the Σ3 (771)/(113)[1-10] asymmetric tilt grain boundary in diamond-cubic Si by r2SCAN meta-GGA (remark: from thin grains and few k-points, so it can be tenths of an eV off; the two grains' band edges are offset, which narrows the gap) => highest occupied level minus bulk valence band maximum 0.10 eV, lowest unoccupied state relative to the bulk CB minimum -0.04 eV